formula, symmetry, case, theory, remark, result
orthorhombic Cs2GeAs2, "Ibam, no. 72", "Ba-on-Cs substitution (BaCs), x_Ba = 12.5%", HSE, "doubtful: a hybrid seldom loses a moment, so this one has probably kept a false state from its start", calculated widest gap in the density of states around EF 1.180 eV; calculated E_LUMO − E_HOMO 0.000 eV; total spin moment per cell 0.000 Bohr magnetons; largest local magnetic moment (spin contribution) 0.000 Bohr magnetons
tetragonal CaCu4Si3, "P4/mmm, no. 123", "neutral Cu vacancy (VCu), calculated in a cell of 32 atoms", r²SCAN+D3(BJ), -, density of states N(E) averaged over approximately EF ± 0.4 eV 0.361 states/eV per atom
tetragonal Ca2InGaN2, "P4mm, no. 99", "neutral Ga antisite on the N site (GaN) (next to 1 Ga), calculated in a cell of 24 atoms", MVS, -, density of states N(E) averaged over approximately EF ± 0.4 eV 0.189 states/eV per atom
Mg8Pt2Bi3, Cmmm, -, HSE, -, density of states N(E) averaged over approximately EF ± 0.4 eV 0.250 states/eV per atom